With HSE, we obtain for H_S in ordered ZnSe0.25S0.75 (P-43m) (ordered alloy) (remark: this method missed its lab check) a max. stable charge state q of 1 e and a lowest stable net charge of -1 e.

With harmonic transition-state theory on RPBE//rev-vdW-DF2, we obtain for *SiCl2F → *SiClF + *Cl on the Co/Si-terminated CoSi2(110) facet a decadic logarithm of the forward rate coefficient in s⁻¹ at 200 °C of 10.7, a decadic logarithm of the forward rate coefficient in s⁻¹ at 300 °C of 11.0, a decadic logarithm of the forward rate coefficient in s⁻¹ at 400 °C of 11.2 and a log10 of the reverse rate constant in s⁻¹ at 300 °C, per site at unit coverages of 11.3.

With r2SCAN+rVV10, we obtain for initially bare Pd(111), after adsorbing 7.6 O per nm² (0.79 nm² cell) (remark: a rebuilt layer, which a real surface needn't reach; its electronic state is in doubt; r2SCAN+rVV10's magnetism here may be an artefact) a back bonds broken per computational cell of 6.

With HSE06 ΔSCF, we obtain for a Si atom (bonded to 1 P at 2.29 Å and 3 Si at 2.32 to 2.34 Å; bonded to the added P; 2.3 Å into the Si from the interface) at a Si dangling bond (backed by three Si, a model of the Pb1 centre) with P in place of the Si (charge 0; 0.9 Å into the Si from the interface) in a stack of Si4O5N2 on (001) silicon (remark: atoms' shifts narrowly missed their lab check; one small model of the interface; the frozen core made Si's shifts 12% too large in test molecules) a Si 2p core-level shift relative to the mean binding energy inside defect-free Si of 0.02 eV.

Calculations on the transition structure for gas-phase silyl-group transfer between NbBr5 and SiH2Cl2 to form Nb(SiHCl2)Br4 and HBr (singlet PES) with ωB97X-D3(BJ) yield a d(Nb–Br) of the breaking bond of 3.00 angstrom, a Mayer bond order for the Nb-Br bond being cleaved of 0.45, a d(H–Si) of the breaking bond of 2.01 angstrom, a Mayer bond order for the H-Si bond being cleaved of 0.11, an incipient Nb–Si bond distance of 2.70 angstrom and a Mayer bond order (MBO) of the Nb–Si bond being formed of 0.82.

With HSE06 on r2SCAN geometries, we obtain for an O atom (bonded to 3 Ga; 3.28 Å from the defect) at an O vacancy (charge +2; the missing O was bonded to 3 Ga; nearest metals Ga at 2.2 Å, Ga at 2.4 Å, Ga at 2.5 Å, Ga at 2.5 Å and Ga at 2.8 Å) in Ga-Zn-O in the amorphous phase (Ga:Zn at. ratio 5:1) (remark: such values missed their lab check; a learned potential made the glass; includes a lasting rearrangement of the glass) an electric quadrupole coupling constant C_Q of the O-17 nucleus of 5.75 MHz.

With harmonic transition-state theory on r2SCAN+rVV10//rev-vdW-DF2, we obtain for the Al(CH3)ClI* → Al(CH3)Cl* + I* step on the (101) face of Al/Cu-terminated θ-CuAl2 (remark: the same calculation in rev-vdW-DF2 missed its lab check on barriers) a decadic logarithm of the forward rate coefficient in s⁻¹ at 200 °C of 11.4, a decadic logarithm of the forward rate coefficient in s⁻¹ at 300 °C of 11.6, a decadic logarithm of the forward rate coefficient in s⁻¹ at 400 °C of 11.8, a log10 of the reverse rate constant in s⁻¹ at 300 °C, per site at unit coverages of 10.1 and a log10 of the probability of reaction per surface impingement from the gas at 300 °C of 0.0.

With RPBE//r2SCAN+rVV10, we obtain for the removal of one surface atom as ZrBr4(g) on clean ZrN(100) surface after uptake of 14.3 Br atoms/nm² (0.84 nm² slab cell) (remark: not checked against measurements; a rebuilt layer, which a real surface needn't reach; an upper bound; its electronic state is in doubt) a lowest removal energy found among the sites, with any ligands supplied by the surface of 2.97 eV.

Calculations on a Zn atom (bonded to 4 O; 3.93 Å from the defect) at an O vacancy with one H 2.4 Å away (charge -1; as H on metal; the missing O was bonded to 1 Ga and 3 Zn; the metals nearest to the vacant site are Zn at 1.6 Å, Ga at 1.8 Å, Zn at 2.0 Å, Zn at 2.5 Å and Zn at 3.5 Å) in Ga-Zn-O in the amorphous phase (Ga:Zn at. ratio 1:2) with r²SCAN (remark: such values missed their lab check; a learned potential made the glass; metals trap two of the electrons, and in HSE06 such forms are almost never as stable as charge +1) yield a C_Q (e²qQ/h) of ⁶⁷Zn of 23.7 MHz and an EFG asymmetry parameter η of 0.10.

With r2SCAN+rVV10, we obtain for Si(100) slab with N surface coverage of 1.7 atoms per square nanometre, built from the bare p(2×2) surface with buckled dimers (1.18 nm² slab cell) (remark: a rebuilt layer, which a real surface needn't reach; from a provisional projection) a back-bond strength as mean ICOHP before modification, Si–Si bonds that stay intact at surface Si bonding to 1 added N of -5.50 eV and a ⟨ICOHP⟩ of intact Si–Si backbonds, after modification, surface Si with 1 added N of -5.56 eV.

Calculations on the short-circuited Ir/o-Hf0.5Zr0.5O2/Ir heterostructure (polar Pca2_1 phase, all layers (111)-oriented) (6 cation planes thick, ordered alloy, fcc Ir strained to fit the film, abrupt single-domain model, polarization counted from cubic fluorite, with 1/2 O added and 1/2 H added for each outermost cation at its top interface, polarized away from the top interface) with LDA on r2SCAN+rVV10 geometries (remark: not checked against measurements; includes any change in the interface's reconstruction) yield a ΔE_OH relative to the stoichiometric interface, O2 and H2 references at 0 K, uncorrected of -2.76 eV per OH added.

Calculations on an O atom (bonded to 2 In and 2 Zn; to 2 In and 1 Zn without the defect; 3.06 Å from the defect) at an O vacancy holding one H (charge +1; as H on metal; the missing O was bonded to 1 In, 1 Ga and 1 Zn; nearest metals Ga at 1.7 Å, In at 2.3 Å, Zn at 2.4 Å, In at 3.3 Å and Zn at 3.3 Å) in amorphous In-Ga-Zn oxide (In:Ga:Zn = 2:1:2) with HSE06 on r2SCAN geometries (remark: such values missed their lab check; a learned potential made the glass) yield an electric quadrupole coupling constant C_Q of the O-17 nucleus of -2.27 MHz.

With CCSD(T)//ωB97X-D3(BJ), we obtain for the gas-phase dissociation AcOnBu → CH3CH2CH2CHOC(O)CH3 + H (parent molecule: butyl acetate) (remark: not checked against measurements) a bond dissociation energy (BDE) at 0 K of 4.17 eV.

Calculations on an O atom (in CH3AlClO3; bonded to O and C; accepting an H bond from O) of the adsorbed product of the step O-AlMeCl* + O3 → O-AlCl(CH2-OOOH)* (earlier: AlMe2Cl monomer binds at O-H and loses Me as CH4) on α-cristobalite SiO2(101) surface with 4.9 single silanol groups per nm² (surface concentration Γ = 0.61 nm⁻²) with r2SCAN ΔSCF on r2SCAN+rVV10 geometries (remark: its lab check passed, but had no case like this; the product may have lower forms) yield a BE(O 1s) relative to E_vac of the surface prior to adsorption (single-line experimental calibration) of 539.90 eV, an O 1s chemical shift referenced to the substrate's own O 1s line of 1.92 eV, an O 1s CLS in the initial-state approximation, relative to the substrate peak of 2.26 eV and a screening component of the substrate-referenced oxygen 1s binding-energy shift of -0.34 eV.

Calculations on the (Al_Zn–Ag_Zn) defect complex in ZnO (charge 0, C1 symmetry, local vibrational mode: the 7th highest of 8, in a phonon gap) with r²SCAN yield a vibration angle of the defect's Al atom with respect to the c-axis of 22 °.

Calculations on the reaction CCC* → C2* + C* on Ni(111) with harmonic transition-state theory on rev-vdW-DF2 (remark: this method missed its lab check on barriers; the surface itself rearranges; a lower minimum than the products' lies just after the saddle) yield a log10 of the reverse rate constant in s⁻¹ at 300 °C, per site at unit coverages of 3.2.